Calculated properties

We ran r²SCAN on HSE06 geometries on C on N's site next to Ti on Al's site in wurtzite AlN [P63mc] (charge -1, spin 1/2, about Cs symmetry, nucleus: Al with 1 C at 1.89 Å and 3 N at 1.90 to 1.91 Å, 3.14 Å from the atom with the most spin, mean of 2 alike) (remark: the isotropic part lacks core polarization) and found that its ²⁷Al Fermi contact coupling A_iso is 7.42 MHz and its ²⁷Al anisotropic hyperfine constant b (A∥ = a + 2b) is 1.06 MHz.
When the complex formed by a Ca-for-Al substitution and a Si-for-Al substitution in corundum (Al2O3) (charge +1, spin 1/2, about C1 symmetry, nucleus: Al with 6 O at 1.85 to 1.99 Å, 1.87 Å from the atom with the most spin) is calculated with r²SCAN on HSE06 geometries (remark: the isotropic part lacks core polarization), the ²⁷Al Fermi contact coupling A_iso is -11.6 MHz and the ²⁷Al anisotropic hyperfine constant b (A∥ = a + 2b) is 0.65 MHz.
When the complex formed by an Al-for-Zr substitution and a W-for-Hf substitution in ZrHfO4 [Pc, monoclinic] (polar orthorhombic phase, Hf and Zr in alternate (001) planes, charge -1, spin 1, about C1 symmetry, nucleus: Al with 6 O at 1.89 to 2.08 Å, part of the defect, 3.19 Å from the atom with the most spin) is calculated with DD-PBE0 on HSE06 geometries (remark: the isotropic part lacks core polarization), the ²⁷Al Fermi contact coupling A_iso is 11.6 MHz and the ²⁷Al anisotropic hyperfine constant b (A∥ = a + 2b) is 0.75 MHz.